C₁₄H₁₅O₂₂S₄Sc₃ (P1̄, No. 2) / r2SCAN+rVV10 / elastic stiffness constant C24: 4.1 GPa / elastic stiffness constant C25: -1.3 GPa / elastic stiffness constant C26: -11.2 GPa / elastic stiffness constant C34: 0.6 GPa / elastic stiffness constant C35: 0.6 GPa / elastic stiffness constant C36: -3.7 GPa
AgCr₂S₄ (Fd3̄m, No. 227) / r2SCAN meta-GGA / elastic stiffness constant C11: 108 GPa / elastic stiffness constant C12: 76.0 GPa / elastic stiffness constant C44: 28.2 GPa